Computed values

| Formula | Space group | Theory | Remark | Elastic constant C44 [GPa] | Poisson's ratio (Hill average) | Longitudinal speed of sound in a polycrystal [km/s] | Transverse speed of sound in a polycrystal [km/s] | Elastic Debye temperature [K] |
|---|---|---|---|---|---|---|---|---|
| Hf3PdCoPtAl3 | P-6, hexagonal | PET-OMat-S (machine-learned potential) | - | 87.28 | 0.329 | 4.482 | 2.262 | 294.2 |
| W2VO6 | P42/mnm | PBEsol | doubtful | 137.7 | 0.301 | 7.067 | 3.769 | 571.1 |